Q: What does PBE give for TbTe in P-6m2?
A: The net magnetic moment is 3.13 μB per atom.

Q: What does r2SCAN give for AgVO<sub>2</sub>F<sub>2</sub> in P2<sub>1</sub>/m?
A: The net magnetic moment is 0.00 μB per atom.

Q: What does PBEsol give for CoCu2Al3 in P4/mmm?
A: The net magnetic moment is 0.06 μB per atom.

Q: What does LDA give for Hf2VN3 in P21/m (spins ferromagnetic)?
A: The net magnetic moment is 0.00 μB per atom.

Q: What does LDA give for ordered CrP<sub>0.5</sub>Sb<sub>0.5</sub> in P-6m2 (remark: not the ground state)?
A: The net magnetic moment is 1.19 μB per atom.

Q: What does PBEsol give for TiCoGe in P-62m (+1.5% biaxial strain in the (0001) plane, other dimensions held)?
A: The net magnetic moment is 0.01 μB per atom.

Q: What does r2SCAN give for Mn<sub>2</sub>IrCo in C2/m (at 7.5 GPa) (remark: not the ground state)?
A: The net magnetic moment is 1.30 μB per atom.

Q: What does revPBE give for NiTiCl<sub>6</sub> in R3 (+1.5% biaxial strain in the (0001) plane)?
A: The net magnetic moment is 0.25 μB per atom.